With r²SCAN, we obtain for an In atom (bonded to 5 O; to 6 O without the defect; 2.45 Å from the defect) at an O vacancy (charge 0; the missing O was bonded to 3 In and 1 Zn; nearest metals In at 2.0 Å, In at 2.1 Å, In at 2.5 Å, Zn at 2.8 Å and In at 3.0 Å) in amorphous In-Zn oxide (In:Zn = 2:1) (remark: not checked against measurements; a learned potential made the glass; it may ionize in a larger cell; with the core hole its sign may differ) an initial-state In 1s core-level binding energy shift relative to the In average in the defect-free film of 0.40 eV and an In 1s binding energy shift without final-state effects, relative to the same atom in the absence of the defect of 0.11 eV.
With HSE06, we obtain for nitrogen replacing oxygen in HfZrO$_4$ (hafnium zirconate) (space group Pc) (on the O sublattice with 2 Hf and 1 Zr neighbours, average bond length 2.11 Å, total magnetization 0 μB for q = +1 and 1 μB for q = 0) (remark: a lower electronic state was found; one charge is never the lowest (negative U); such values missed their lab check) a reorganisation energy λ for q = +1, starting at the q = 0 equilibrium geometry of 2.20 eV.
Calculations on a complex of sulfur replacing carbon and a nitrogen interstitial defect in 4H-carborundum (hexagonal C site, spin moment 1 μB in charge state 0 and 0 μB in charge state -1, metastable in charge state -1) with r2SCAN + one-dimensional multiphonon theory with HSE06 coupling (remark: one charge is never the lowest (negative U); one charge would lose its carrier to a band; such values missed their lab check badly, and real capture can be far faster) yield an electron capture cross section by direct multiphonon emission at room temperature for the defect in charge state 0 of 1.6e-16 cm².
Calculations on a single Sn adatom at a close-packed step of fcc Co(100) with transition-state theory on RPBE (remark: the same calculation in r2SCAN+rVV10 missed its lab check on barriers) yield an on-terrace surface-diffusion hopping rate per path at 25 °C of 1.5e+06 s⁻¹, an on-terrace surface-diffusion hopping rate per path at 100 °C of 2.5e+07 s⁻¹, an on-terrace surface-diffusion hopping rate per path at 250 °C of 6.4e+08 s⁻¹ and an on-terrace surface-diffusion hopping rate per path at 400 °C of 3.8e+09 s⁻¹.
Calculations on WZ Al$_{0.67}$Sc$_{0.33}$N(0001) between (0001)-oriented ruthenium plates with no voltage across them (8 cation planes thick, ordered alloy with zigzag chains of the rarer cation, hcp Ru strained to fit the film, abrupt single-domain model, with 1/3 N added for each outermost cation at its top interface, polarized away from the top interface, planes counted from the interface that the polarization points away from) with r2SCAN+rVV10 (remark: not checked against measurements) yield a DOS(E$_F$) of cation plane 1 of 0.020 per eV per cation, a DOS(E$_F$) of cation plane 2 of 0.0036 per eV per cation, a DOS(E$_F$) of cation plane 3 of 0.00033 per eV per cation, a DOS(E$_F$) of cation plane 4 of 0.00013 per eV per cation, a DOS(E$_F$) of cation plane 5 of 0.00040 per eV per cation and a DOS(E$_F$) of cation plane 6 of 0.0015 per eV per cation.
Calculations on cobalt replacing titanium in tetragonal strontium titanium trioxide (charge 0, spin 1/2, about C1 symmetry, nucleus: O with 1 Ti at 1.92 Å, 1 Co at 1.94 Å and 4 Sr at 2.67 to 2.78 Å, 1.94 Å from the atom with the most spin) with PBEsol on HSE06 geometries (remark: some of the distortion may be the host's own) yield a ¹⁷O Fermi contact term of -1.33 MHz, an A$_{dip}$(¹⁷O) (A∥ = A$_{iso}$ + 2A_dip) of -4.42 MHz, an eQV_zz/h at the ¹⁷O nucleus of -4.34 MHz and a N↑ − N↓ in the atom's Voronoi cell of 0.019 electrons.
Calculations on the polar Pca2₁ phase of Hf$_{0.75}$Zr$_{0.25}$O$_2$ with 6.25 cat.% Si (unstressed, one Hf$_{23}$Zr$_7$Si$_2$O$_{64}$ special quasi-random structure, single-domain, long axis labelled 1, positive 3 along the polarization relative to the fluorite parent phase) with r²SCAN (remark: not checked against measurements) yield a piezoelectric modulus e$_{33}$ of -2.29 C/m2, a piezoelectric modulus e$_{31}$ of -3.05 C/m2, a piezoelectric modulus e$_{32}$ of -1.62 C/m2, a piezoelectric modulus e$_{15}$ of -0.68 C/m2 and a piezoelectric modulus e$_{24}$ of 0.69 C/m2.
With a collision-limit estimate on r2SCAN-D4//PBE0-D3(BJ), we obtain for the gas-phase reaction Hf(SiH3)(OMe)3 → Hf(OMe)3 + SiH3 (remark: not checked against measurements) an upper bound on log10(k∞/s⁻¹) at 200 °C of -9.9, an upper bound on log10(k∞/s⁻¹) at 300 °C of -4.9 and an upper bound on log10(k∞/s⁻¹) at 400 °C of -1.4.